Calculated properties

Crystal & Symmetry & System & Functional & Result \\
\hline
ditungsten nitride & #194 & +1.5% biaxial strain in the (10-10) plane & DFT (r2SCAN) & density of states within about 0.2 eV of the Fermi level 0.554 states/eV per atom; energy relative to the unstrained cell 10.55 meV/atom; mean in-plane stress, positive in tension 8.874 GPa \\
Ti3Pt4 & I4/mmm & - & hybrid DFT (HSE06) & density of states within about 0.2 eV of the Fermi level 0.443 states/eV per atom \\